When Ca3SnGe2Te6 (P1) is calculated with PBE0 (remark: doubtful: it includes the strain energy of another functional's geometry), the ΔE_mix vs. Pm CaGeTe2 and Pm CaSnTe2 is 2.392 meV atom⁻¹.

We ran GGA-PBEsol on Au3VSe4 (P-43m) and found that its volume per atom is 26 Å³ per atom.

We ran PET-MAD-S 1.6 (machine-learned potential) on Ir3In (Pm-3m) and found that its speed of sound (longitudinal, polycrystalline) is 4.274 km s⁻¹, its shear sound speed (polycrystalline) is 2.088 km s⁻¹ and its θ_D^el is 280.3 K.

We ran HSE on Fr5CuO2Te (P4/mmm) (-3% biaxial strain in the (110) plane) and found that its computed minimum direct band gap is 1.555 eV.

When SrCdOTe (Cmc21) is calculated with HSE, the computed E_g is 2.1 eV.

We ran rigid-ion Morse (force field) on magnesium titanium trioxide (MgTiO3) (Cmcm) and found that its wavenumber of the lowest-lying optical phonon at the Brillouin zone centre (negative if imaginary) is 55.90 cm^-1.

We ran TASK on MgPbPAs (I212121) and found that its electron effective mass is 0.13 m0.

When ordered Ge0.25Si0.75 (P-4m2) (at 6 GPa) is calculated with GFN1-xTB (tight binding), the volume per atom is 21 Å³ per atom.